Simulation summary

crystal & space group & method & result \\
\hline
La3Cu3In & Cmcm & r2SCAN & nearest neighbours (Cu–Cu) 2.54 Å; nearest neighbours (Cu–In) 2.80 Å; nearest neighbours (La–Cu) 3.06 Å \\
NbV$_{3}$W$_{2}$ & Cmmm, No. 65 & r2SCAN & nearest neighbours (V–W) 2.64 Å; nearest neighbours (Nb–V) 2.69 Å \\
CaBi$_{2}$PtO$_{6}$ & R3, No. 146 & r2SCAN & nearest neighbours (Pt–O) 1.98 Å; nearest neighbours (Ca–O) 2.22 Å; nearest neighbours (Bi–O) 2.33 Å \\
ScWN3 & P21/m & r2SCAN & nearest neighbours (W–N) 1.84 Å; nearest neighbours (Sc–N) 2.21 Å \\
Ca$_{2}$Ir$_{2}$Zn & Immm, No. 71 & r2SCAN & nearest neighbours (Ir–Ir) 2.51 Å; nearest neighbours (Ir–Zn) 2.57 Å; nearest neighbours (Ca–Ir) 3.04 Å \\
CaYPt2In4 & Amm2 & r2SCAN & nearest neighbours (Pt–In) 2.76 Å; nearest neighbours (Ca–Pt) 2.99 Å; nearest neighbours (Y–Pt) 3.00 Å \\
GdCoB$_{4}$ & Pbam, No. 55 & r2SCAN & nearest neighbours (B–B) 1.70 Å; nearest neighbours (Co–B) 2.21 Å; nearest neighbours (Gd–B) 2.60 Å \\
Pd3Au2Al4 & C2/m & r2SCAN & nearest neighbours (Pd–Al) 2.56 Å; nearest neighbours (Au–Al) 2.68 Å \\
C$_{10}$H$_{11}$Cl$_{4}$CuN$_{3}$ & P$\bar{1}$, No. 2 & r²SCAN+rVV10 & nearest neighbours (N–H) 1.03 Å; nearest neighbours (C–H) 1.08 Å; nearest neighbours (C–N) 1.35 Å; nearest neighbours (H–Cl) 2.02 Å; nearest neighbours (Cu–Cl) 2.24 Å \\
Y$_{5}$Ge$_{2}$Sb & I4/mcm, No. 140 & r2SCAN & nearest neighbours (Y–Ge) 2.89 Å; nearest neighbours (Y–Sb) 3.32 Å \\
Hf3C2O & C2/m & r2SCAN & nearest neighbours (Hf–C) 2.21 Å; nearest neighbours (Hf–O) 2.33 Å \\
Ni$_{5}$CoS$_{8}$ & F$\bar{4}$3m, No. 216 & r2SCAN & nearest neighbours (Co–S) 2.18 Å; nearest neighbours (Ni–S) 2.18 Å \\